- zincblende Si0.5Ge0.5 (space group F-43m, no. 216), B–F defect pair (B_Si–F_i), an ordered alloy, charge -1, spin 1/2, about C3v symmetry, nucleus: Ge with 4 Si at 2.39 to 2.40 Å, 3.32 Å from the atom with the most spin, mean of 3 alike: HSE06 (remark: this charge is never the stable one; probably depends on the cell's size; the isotropic part lacks core polarization) isotropic component of the germanium-73 hyperfine tensor -17.2 MHz, ⁷³Ge dipolar hyperfine constant T (A∥ = a_iso + 2T) 0.34 MHz
- InF3(01-12), ligand transfer F* + TiCl4 → Cl* + TiFCl3, which hands Cl to a top In atom (originally bonded to 6 F; already with 2 Cl in place of as many F), 1.17 nm² cell: ωB97M-V//r²SCAN+rVV10 (remark: r2SCAN+rVV10 missed its lab check on barriers; a lower path may exist; no saddle was found; the ligand ends on another atom) E(TS) − E(adsorbed state) 1.64 eV
- cubic W (space group Im-3m, no. 229), palladium atoms randomly occupying tungsten lattice sites, defect-to-lattice-site ratio 12.0:100, frozen ions, orientationally averaged: r²SCAN + Kubo-Greenwood on PBEsol geometries residual resistivity ρ0 67.7 micro-ohm cm, residual resistivity per unit defect concentration 5.6 μΩ cm per % of sites
- indium gallium oxide (amorphous, 1 In per 2 Ga), O atom (neighbours Ga at 2.05 Å (which has 5 O), In at 2.13 Å (4 O), Ga at 2.14 Å (6 O), In at 2.17 Å (6 O)), quenched sample no. 1, free of defects, convolved with a 1 eV broadening function, energies calibrated on the observed peak of ZnO: LAK with a full core hole on r²SCAN geometries (remark: such values missed their lab check; a learned potential made the glass) O K-edge absorption threshold (taken at a cross-section of 0.25 Mb) 531.69 eV, spectral centroid Ec of the oxygen K-edge absorption in the range 528 to 548 eV 538.43 eV, location of the 1st of 2 maxima in the O K-edge absorption cross-section 533.8 eV, O K-edge absorption peak energy (2nd of 2 peaks) 538.8 eV